At the DFT-r2SCAN level, a neutral Sr vacancy in a sheet of Ca1 I6 Sr2 (45-atom supercell, referenced to the pure elements) shows a formation enthalpy of 7.90 eV. According to DFT-r2SCAN, a neutral Pt vacancy (10-fold site) in As1 Pt5 Y1 (P4/mmm, tetragonal) (28-atom supercell, referenced to the pure elements) has a formation enthalpy of 1.18 eV. At the PET-MAD-S 1.6 (machine-learned potential) level, a neutral Zn vacancy (site 2 of 2) in Cd1 Se2 Zn1 (R3m, rhombohedral) (32-atom supercell, referenced to the pure elements) shows a formation enthalpy of 3.44 eV. According to MACE-MPA-0+D3(BJ) (machine-learned potential), a neutral Al vacancy in Al2 As3 Ga2 P1 (Fmm2, orthorhombic) (40-atom supercell, referenced to the pure elements) has a formation enthalpy of 3.25 eV. According to SCAN+rVV10, neutral interstitial Li in Pb7 S1 Se4 Te2 (C2/m, monoclinic) (42-atom supercell, referenced to the pure elements) (remark: doubtful: it includes the strain energy of another functional's geometry) has a formation enthalpy of -0.65 eV. According to DFT-HSE06, a neutral Ru vacancy in Ag1 F6 Ru1 (R-3, rhombohedral) (32-atom supercell, referenced to the pure elements) (remark: doubtful: it includes the strain energy of another functional's geometry) has a formation enthalpy of 11.53 eV. According to DFT-PBEsol, a neutral La vacancy (14-fold site) in La5In2As (I4/mcm) (32-atom cell, from the pure elements) has a formation enthalpy of 1.85 eV. At the DFT-r2SCAN level, a neutral Au-on-Pd antisite in YPdAuIn (F-43m) (32-atom cell, from the pure elements) shows a formation enthalpy of 0.17 eV. At the SevenNet-l3i5 (machine-learned potential) level, a neutral Ni vacancy (next to 4 Fe and 8 Ni) in Fe1 Ni6 Zn1 (P4/mmm, tetragonal) (32-atom supercell, referenced to the pure elements) shows a formation enthalpy of 1.34 eV. According to DFT-HSE06, neutral antisite Cd on the Na sublattice (site 2 of 2) in Cd1 Cl6 Na2 Sn1 (R3, rhombohedral) (30-atom supercell, referenced to the pure elements) (remark: doubtful: it includes the strain energy of another functional's geometry) has a formation enthalpy of 3.33 eV. At the r2SCAN+SOC level, a neutral Ta vacancy in Al3 Ru6 Ta2 Ti1 (P-3m1, trigonal) (36-atom supercell, referenced to the pure elements) (remark: doubtful: it includes the strain energy of another functional's geometry) shows a formation enthalpy of 5.67 eV. According to DFT (LDA), a neutral Zn vacancy (site 1 of 2) in Hg3Zn2Se5 (Cm) (30-atom cell, from the pure elements) (remark: doubtful: it includes the strain energy of another functional's geometry) has a formation enthalpy of 2.90 eV. According to MACE-MPA-0 (machine-learned potential), neutral antisite Ag on the Al sublattice (site 1 of 2) in Ag3 Al4 (R3, rhombohedral) (supercell of 28 atoms, under aluminum-rich conditions) has a formation enthalpy of -0.14 eV. At the rMS-RPBEl level, a neutral Al vacancy in Al3 Ca2 Rh1 (R-3m, rhombohedral) (24-atom supercell, referenced to the pure elements) (remark: doubtful: it includes the strain energy of another functional's geometry) shows a formation enthalpy of 1.60 eV. According to DFT-HSE06, a neutral O vacancy (site 2 of 2) in Ba1 Na1 O6 Ta2 (Cmmm, orthorhombic) (30-atom supercell, referenced to the pure elements) (remark: doubtful: it includes the strain energy of another functional's geometry) has a formation enthalpy of 6.77 eV. According to DFT (LDA), a neutral Mg vacancy (next to 10 Mg and 2 Sn) in Mg14 Sn1 Y1 (P-6m2, hexagonal) (32-atom supercell, referenced to the pure elements) (remark: doubtful: it includes the strain energy of another functional's geometry) has a formation enthalpy of 0.95 eV. At the DFT-HSE06 level, neutral interstitial C in Ag15 Pt1 (P-6m2, hexagonal) (supercell of 32 atoms, under platinum-rich conditions) (remark: doubtful: it includes the strain energy of another functional's geometry) shows a formation enthalpy of 3.83 eV. At the DFT-r2SCAN level, neutral antisite Ta on the Al sublattice (next to 5 Al, 8 Fe and 1 Ta) in Al3 Fe4 Ta1 (P4/mmm, tetragonal) (32-atom supercell, referenced to the pure elements) (remark: doubtful: the cells may be in different spin or electronic states, so their differences needn't come from the stated change) shows a formation enthalpy of -0.41 eV. At the vdW-DF3-opt2 level, a neutral Ca vacancy (13-fold site) in Ca3 Cu4 Si2 (C2/m, monoclinic) (27-atom supercell, referenced to the pure elements) (remark: doubtful: it includes the strain energy of another functional's geometry) shows a formation enthalpy of 2.66 eV. According to OFR2, neutral interstitial O in Co14 Fe1 Ge1 (P4/mmm, tetragonal) (32-atom supercell, referenced to the pure elements) (remark: doubtful: it includes the strain energy of another functional's geometry) has a formation enthalpy of 0.38 eV. At the DFT-PBEsol level, neutral antisite Ir on the Mg sublattice (site 1 of 3) in Ca1 Ir1 Mg4 (Pmma, orthorhombic) (24-atom supercell, referenced to the pure elements) shows a formation enthalpy of 0.59 eV. According to MACE-MPA-0 (machine-learned potential), a neutral Te vacancy (next to 3 Mo) in Mo3 S4 Te4 W1 (Pmm2, orthorhombic) (24-atom supercell, referenced to the pure elements) (remark: doubtful: it includes the strain energy of another functional's geometry) has a formation enthalpy of 1.95 eV. According to DFT-PBEsol, neutral interstitial O in Ag1 H1 S1 (C2/m, monoclinic) (24-atom supercell, referenced to the pure elements) has a formation enthalpy of -0.70 eV. According to PET-MAD-S 1.6 (machine-learned potential), a neutral In vacancy in Al1 In1 P1 Sb1 (Pmc21, orthorhombic) (32-atom supercell, referenced to the pure elements) has a formation enthalpy of 2.19 eV.